silicon carbide (111)B (F-43m)/cuprite cuprous oxide (111) junction, coincidence cell 2 by r2SCAN+rVV10 => work of separation 2.56 J/m^2, shortest interatomic distance across the interface 1.67 Å, interface dipole (ID) -0.0194 eV
hexagonal indium nitride (10-10)/hexagonal gallium nitride (11-20) junction by r2SCAN+rVV10 => work of separation 1.97 J/m^2, shortest interatomic distance across the interface 1.54 Å, interface dipole (ID) -0.0732 eV
hexagonal niobium diselenide (0001)/rhombohedral LaCuO2(11-20) junction by r2SCAN+rVV10 (remark: this method failed a lab check: work of separation) => work of separation 0.592 J/m^2
tetragonal trinickel phosphide (100)/tetragonal titanium trialuminide (001) junction by r2SCAN+rVV10 => work of separation 3.95 J/m^2, shortest interatomic distance across the interface 2.25 Å, ΔΦ (Ni3P relative to TiAl3) 0.399 eV
FeB-type titanium monoboride (210)/hexagonal cobalt(10-10) junction by r2SCAN+rVV10 => work of separation 4.92 J/m^2, shortest interatomic distance across the interface 1.96 Å, ΔΦ (TiB relative to Co) -0.548 eV
face-centered cubic platinum(111)/fcc cobalt(111) junction, coincidence cell 3 by r2SCAN+rVV10 => work of separation 4.67 J/m^2, shortest interatomic distance across the interface 2.41 Å, ΔΦ (Pt relative to Co) 0.639 eV
P-6m2 WC(10-10) on P-3m1 Ge2As2Te5(0001) by r2SCAN+rVV10 (remark: this method failed a lab check: work of separation) => work of separation 0.683 J/m^2
tetragonal xenon difluoride (110)/titanium dioxide (100) (P42/mnm) junction by r2SCAN+rVV10 => work of separation 0.195 J/m^2, shortest interatomic distance across the interface 3.11 Å, interface dipole (ID) -0.160 eV
NaCl-type indium monotelluride (111)/rhombohedral Bi2Te2Se(0001) junction by r2SCAN+rVV10 (remark: this method failed a lab check: work of separation) => work of separation 0.482 J/m^2
α-V3S(110)/cubic tantalum nitride (100) junction by r2SCAN+rVV10 => work of separation 3.77 J/m^2, shortest interatomic distance across the interface 2.01 Å, ΔΦ (V3S relative to TaN) 0.516 eV
Im-3m Mo(100) on I41/amd YPO4(110) by r2SCAN+rVV10 (remark: this method failed a lab check: work of separation) => work of separation 1.36 J/m^2
orthorhombic magnesium tetraboride (100)/trigonal GST(0001) junction by r2SCAN+rVV10 => work of separation 0.530 J/m^2, shortest interatomic distance across the interface 2.60 Å, interface dipole (ID) -0.329 eV
hexagonal carbon(0001)/monoclinic hafnium triselenide (001) junction by r2SCAN+rVV10 (remark: this method failed a lab check: work of separation) => work of separation 0.335 J/m^2
face-centered cubic silver(111)/NaCl-type holmium nitride (100) junction by r2SCAN+rVV10 (remark: this method failed a lab check: work of separation) => work of separation 1.23 J/m^2
F-43m BP(110) on Pnma GdScO3(100) by r2SCAN+rVV10 => work of separation 1.75 J/m^2, shortest interatomic distance across the interface 1.46 Å, interface dipole (ID) 2.10 eV
R3m MoS2(0001) on Fm-3m SrF2(111) by r2SCAN+rVV10 => work of separation 0.274 J/m^2, shortest interatomic distance across the interface 2.91 Å, interface dipole (ID) 0.0260 eV